DFT results

The point defect Ga_Si in C2SiTi (P3m1, trigonal) (1 in 9) was studied in LDA (remark: doubtful: it includes the strain energy of another functional's geometry), where its substitution energy E_sub equals 2.14 eV. The point defect Al_Ge (next to 1 Ge and 3 P) in AsGe3P2 (C2/m, monoclinic) (1 in 18) was studied in SCAN+rVV10 (remark: doubtful: it includes the strain energy of another functional's geometry), where its substitution energy E_sub equals -0.45 eV. Within r2SCAN+rVV10, the point defect Mn_Ti in GaNb6Ti (Amm2, orthorhombic) (1 in 4) is found to have a substitution energy E_sub of 0.88 eV. The point defect Li_Cd (site 1 of 7) in ordered Cd0.875Hg0.125Se0.875Te0.125 (P3m1, trigonal) (1 in 21) was studied in PET-OMat-S (machine-learned potential), where its substitution energy E_sub equals -0.48 eV. Within r2SCAN, the point defect Cu_Ag in AgPd5Y2 (I4/mmm, tetragonal) (1 in 4) is found to have a substitution energy E_sub of 0.14 eV. Within PBEsol, Y substituting for Ta in theta-TaN (P-6m2) (1 in 18) is found to have a substitution energy E_sub of 1.61 eV. Within LDA, the point defect Ti_Ir in D019 Ir3W (1 in 18) (remark: doubtful: it includes the strain energy of another functional's geometry) is found to have a substitution energy E_sub of -0.46 eV. Mn substituting for Ru in Ta2CrRu (Fm-3m) (1 in 8) was studied in PBEsol, where its substitution energy E_sub equals 0.27 eV. Within rev-vdW-DF2, the point defect Si_S in tungstenite (S2W) (P6_3/mmc, hexagonal) (1 in 16) (remark: doubtful: it includes the strain energy of another functional's geometry) is found to have a substitution energy E_sub of 3.73 eV. Within r2SCAN, the point defect Pt_Y in rock-salt NY (Fm-3m, cubic) (1 in 16) is found to have a substitution energy E_sub of 6.55 eV. The point defect Zn_Al (6-fold site) in Ag2Al7CaSr2 (C2/m, monoclinic) (1 in 21) was studied in PET-MAD-S 1.6 (machine-learned potential), where its substitution energy E_sub equals 0.07 eV. Within optB86b-vdW, the point defect Hf_Ac in AcBiNa2Se4 (P2/m, monoclinic) (1 in 4) (remark: doubtful: it includes the strain energy of another functional's geometry) is found to have a substitution energy E_sub of 2.18 eV. Within HSE06, Ga substituting for Si (next to 4 Pt, 3 Si and 3 Ti) in TiPtSi2 (Pmn21) (1 in 16) (remark: doubtful: it includes the strain energy of another functional's geometry) is found to have a substitution energy E_sub of -0.40 eV. Within r2SCAN, the point defect Mn_Si in ordered Ge0.75Si0.25 (R-3, rhombohedral) (1 in 16) is found to have a substitution energy E_sub of 0.37 eV. Within PET-OMAD-S+D3(BJ) (machine-learned potential), Cd substituting for Zn in Cu2ZnSiSTe3 (Cm) (1 in 4) is found to have a substitution energy E_sub of 0.14 eV. The point defect Mg_Ni in In3Ni2 (P-3m1, trigonal) (1 in 12) was studied in r2SCAN, where its substitution energy E_sub equals 0.79 eV. Within PBEsol, the point defect Fe_Ru (next to 2 Al, 2 Rh, 4 Ru and 6 Ti) in Al2RhRu3Ti2 (Pmm2, orthorhombic) (1 in 12) is found to have a substitution energy E_sub of 0.68 eV. Within PBEsol, the point defect Ca_Pd in L12 FePd3 (Pm-3m, cubic) (1 in 24) is found to have a substitution energy E_sub of 0.07 eV. The point defect Se_S in Ag3AsS4 (I-42m, tetragonal) (1 in 32) was studied in HSE06, where its substitution energy E_sub equals 0.07 eV. Within PET-OMat-S (machine-learned potential), the point defect Mn_Cu in Al3CuNi2 (P4/mmm, tetragonal) (1 in 4) is found to have a substitution energy E_sub of 0.02 eV. La substituting for Hf (site 3 of 3) in Hf3TiO8 (Pm) (1 in 12) was studied in WC (remark: doubtful: it includes the strain energy of another functional's geometry), where its substitution energy E_sub equals 4.03 eV. The point defect Ta_Mo in MoNbTi (P3m1, trigonal) (1 in 9) was studied in PBEsol, where its substitution energy E_sub equals 0.27 eV. Within MACE-MPA-0 (machine-learned potential), the point defect Hg_B in B2BaO7Sb2 (R32, rhombohedral) (1 in 6) is found to have a substitution energy E_sub of 6.07 eV. The point defect Al_Mo (site 1 of 3) in Mo3S3Se5V (P3m1, trigonal) (1 in 9) was studied in HSE06 (remark: doubtful: it includes the strain energy of another functional's geometry), where its substitution energy E_sub equals 3.01 eV.